crystal  symmetry  system  functional  remark  result
NiAl  Pm-3m  Mn-C pair (Mn on Al's site and C off-centre on a vacant Ni site), CsCl type structure, 108-site supercell, 3.78 Å apart, on lattice sites 4.75 Å apart, sharing 1 host neighbour, C beside 1 Ni and 4 Al  r2SCAN meta-GGA  not checked against measurements; the lone C has another site of nearly the same energy; may include binding to the vacancy beside C  binding energy of the complex (positive if association is favoured) -0.010 eV
one Zr atom on a perfect, vacancy-free 1T-PtSe₂ ML sheet (freestanding)  -  -  r²SCAN+rVV10  this method missed its lab check; at its deepest site the atom has taken the place of one Pt, which it pushed off  E_sheet + E_free atom − E_sheet+atom at the most stable site 7.23 eV; E_f at the lowest-energy site (μ_Zr = bulk Zr) -1.28 eV
CuAl₂ (copper dialuminide)  I4/mcm, tetragonal  pair of substitutional manganese (replacing copper) and interstitial carbon atoms, theta phase, supercell of 96 atoms when defect-free  RPBE on rescaled r²SCAN geometries  not checked against measurements; the functionals find different magnetic states  binding energy E_b in the most energetically favorable arrangement identified (positive values indicate attraction) 0.336 eV
Mo (molybdenum)  Im3̄m, cubic  interstitial-substitutional C-Cl pair (Cl on the Mo site), 108-site supercell, pair distance 3.83 Å, no shared host neighbors, C coordinated to 6 Mo  RPBE on rescaled r²SCAN geometries  not checked against measurements; the interaction reaches far, so further shells and periodic images may matter  binding energy of the complex (positive if association is favoured) 0.242 eV
RuAl (ruthenium monoaluminide)  Pm3̄m, cubic  pair of substitutional titanium (replacing aluminum) and interstitial carbon atoms, CsCl-type, supercell with 108 lattice sites  r2SCAN meta-GGA  not checked against measurements  binding energy E_b in the most energetically favorable arrangement identified (positive values indicate attraction) -0.007 eV
Cs/1T-TiS₂ monolayer with one upper-face S monovacancy (one Cs atom, no substrate)  -  -  RPBE on r²SCAN+rVV10 geometries  the same calculation in r2SCAN+rVV10 missed its lab check  E_sheet + E_free atom − E_sheet+atom at the most stable site 2.90 eV; relative energy of the permeation transition state (reference: isolated atom) 3.08 eV; lowest-energy-site energy with respect to an adatom on the pristine monolayer 0.12 eV; energy of the penetration transition state referenced to the adatom on the pristine sheet 6.10 eV
Ir (iridium)  Fm3̄m, cubic  pair of substitutional titanium (replacing iridium) and interstitial hydrogen atoms, cell with 108 lattice sites, defect–defect distance 1.85 Å, 3 bridging host atoms, H 3-fold coordinated to Ir  r2SCAN meta-GGA  not checked against measurements  binding energy of the complex (positive if association is favoured) 0.059 eV
Al (aluminium)  Fm3̄m, cubic  pair of substitutional copper (replacing aluminum) and interstitial boron atoms, 108-site supercell, pair distance 2.11 Å, no shared host neighbors, B coordinated to 5 Al  PBEsol on rescaled r²SCAN geometries  not checked against measurements; may not be converged with the k-mesh  binding energy of the complex (positive if association is favoured) 0.023 eV
NiSi (nickel monosilicide)  Pnma, orthorhombic  H-O pair, with H interstitial and O substituting off-center for Ni,, MnP structure type, 96 lattice sites, pair separation 4.38 Å, no common host nearest neighbours, H with 3 Ni and 2 Si nearest neighbours, O with 3 Si nearest neighbours  PBEsol on rescaled r²SCAN geometries  not checked against measurements; may include binding to the vacancy beside O  binding energy of the complex (positive if association is favoured) 0.026 eV
one Br atom on free-standing graphene with a C6-ring vacancy  -  -  HSE06-D3(BJ) on r²SCAN+rVV10 geometries  barely checked against measurements; a lower site may be missing  atomic binding energy at the strongest binding site (free-atom reference, exothermic positive) 4.08 eV; energy relative to ½ Br₂, at its deepest site -2.93 eV; change in adsorption energy from the pristine sheet to the deepest site, negative if more strongly bound -3.50 eV
one Cl atom on free-standing h-BN monolayer with a V_4 pore (one N plus three neighbours removed) whose 6 rim atoms each bond one H  -  -  r²SCAN+rVV10  barely checked against measurements  atomic binding energy at the strongest binding site (free-atom reference, exothermic positive) 0.90 eV; energy relative to ½ Cl₂, at its deepest site 0.39 eV; change in adsorption energy from the pristine sheet to the deepest site, negative if more strongly bound -0.26 eV
h-BN monolayer (free-standing) with a four-atom hole from one N and its three neighbours, 6 rim atoms swapped for O, plus one Se atom  -  -  RPBE-D3(0) on r²SCAN+rVV10 geometries  barely checked against measurements; a site away from the opening is lower  atomic binding energy at the strongest binding site (free-atom reference, exothermic positive) 0.22 eV; change in adsorption energy from the pristine sheet to the deepest site, negative if more strongly bound 0.18 eV
one H atom on free-standing graphene with a trivacancy  -  -  rev-vdW-DF2 on r²SCAN+rVV10 geometries  barely checked against measurements  atomic binding energy at the strongest binding site (free-atom reference, exothermic positive) 5.08 eV; energy relative to ½ H₂, at its deepest site -2.65 eV; change in adsorption energy from the pristine sheet to the deepest site, negative if more strongly bound -4.13 eV
Ru (elemental ruthenium)  P6₃/mmc, hexagonal  pair of substitutional nickel (replacing ruthenium) and interstitial oxygen atoms, cell with 96 lattice sites, defect–defect distance 3.11 Å, 2 bridging host atoms, O 4-fold coordinated to Ru  PBEsol on rescaled r²SCAN geometries  not checked against measurements  binding energy of the complex (positive if association is favoured) 0.071 eV
Cu (copper)  Fm3̄m, cubic  substitutional Ta-S pair (both on Cu sites), 108-atom host supercell  RPBE on rescaled r²SCAN geometries  the same calculation in r2SCAN missed its lab check on indium's pairs in Cu and Ag; the interaction reaches far, so further shells and periodic images may matter  binding energy E_b in the most energetically favorable arrangement identified (positive values indicate attraction) 0.289 eV
Hf adatom on free-standing 1H-WSe₂ monolayer with a WSe_6 vacancy, one W removed with all six nearest Se  -  -  r²SCAN+rVV10  this method missed its lab check; includes a lasting relaxation of the sheet; the empty opening is metastable  E_sheet + E_free atom − E_sheet+atom at the most stable site 8.95 eV; E_f at the lowest-energy site (μ_Hf = bulk Hf) -2.27 eV; lowest-energy-site energy with respect to an adatom on the pristine monolayer -7.18 eV
single C atom on free-standing 1L h-BN with a four-atom vacancy of one B plus its three first neighbours  -  -  RPBE-D3(0) on r²SCAN+rVV10 geometries  barely checked against measurements  atomic binding energy at the strongest binding site (free-atom reference, exothermic positive) 5.38 eV; change in adsorption energy from the pristine sheet to the deepest site, negative if more strongly bound -4.35 eV
one Li atom adsorbed on a freestanding 1H-MoS₂ monolayer bearing one upper-surface V_S, at 6% biaxial tension  -  -  HSE06+rVV10 on r²SCAN+rVV10 geometries  the same calculation in r2SCAN+rVV10 missed its lab check  E_sheet + E_free atom − E_sheet+atom at the most stable site 3.23 eV; relative energy of the permeation transition state (reference: isolated atom) -1.80 eV; lowest-energy-site energy with respect to an adatom on the pristine monolayer -0.24 eV; energy of the penetration transition state referenced to the adatom on the pristine sheet 1.19 eV
one F atom on a free-standing graphene sheet with a double-vacancy defect  -  -  RPBE-D3(0) on r²SCAN+rVV10 geometries  barely checked against measurements  atomic binding energy at the strongest binding site (free-atom reference, exothermic positive) 2.55 eV; energy relative to ½ F₂, at its deepest site -1.57 eV; change in adsorption energy from the pristine sheet to the deepest site, negative if more strongly bound -1.01 eV
Cd/h-BN free-standing monolayer with a pentagon-heptagon grain boundary, tilt angle 21.8°, homoelemental N-N bonds (one Cd atom)  -  -  HSE06+rVV10 on r²SCAN+rVV10 geometries  the same calculation in r2SCAN+rVV10 missed its lab check  E_sheet + E_free atom − E_sheet+atom at the most stable site 0.20 eV; relative energy of the permeation transition state (reference: isolated atom) 5.25 eV; lowest-energy-site energy with respect to an adatom on the pristine monolayer -0.04 eV; energy of the penetration transition state referenced to the adatom on the pristine sheet 5.42 eV
V/1T-PtS₂ monolayer with one upper-face S monovacancy (one V atom, no substrate)  -  -  RPBE on r²SCAN+rVV10 geometries  the same calculation in r2SCAN+rVV10 missed its lab check; a lower state that displaces an atom of the sheet isn't counted  E_sheet + E_free atom − E_sheet+atom at the most stable site 3.94 eV
one F atom on free-standing monolayer h-BN with a single B vacancy whose 3 rim atoms are replaced by O  -  -  HSE06-D3(BJ) on r²SCAN+rVV10 geometries  barely checked against measurements  atomic binding energy at the strongest binding site (free-atom reference, exothermic positive) 1.23 eV; energy relative to ½ F₂, at its deepest site -0.47 eV; change in adsorption energy from the pristine sheet to the deepest site, negative if more strongly bound -0.14 eV
Y adatom on free-standing O-doped 1H-WS₂ monolayer (one upper-face S replaced by O)  -  -  rev-vdW-DF2 on r²SCAN+rVV10 geometries  the same calculation in r2SCAN+rVV10 missed its lab check  E_sheet + E_free atom − E_sheet+atom at the most stable site 3.14 eV; relative energy of the permeation transition state (reference: isolated atom) 2.93 eV; lowest-energy-site energy with respect to an adatom on the pristine monolayer -1.21 eV; energy of the penetration transition state referenced to the adatom on the pristine sheet 4.86 eV
single chlorine atom on a pristine suspended single-layer 1H-WSe₂ membrane  -  -  r²SCAN+rVV10  barely checked against measurements  atomic binding energy at the strongest binding site (free-atom reference, exothermic positive) 0.96 eV; energy relative to ½ Cl₂, at its deepest site 0.33 eV
one Bi atom on free-standing single-layer 1H-MoS₂ with a lone substitutional Re on one Mo position  -  -  r²SCAN+rVV10  this method missed its lab check; may not be converged  E_sheet + E_free atom − E_sheet+atom at the most stable site 0.44 eV; lowest-energy-site energy with respect to an adatom on the pristine monolayer -0.11 eV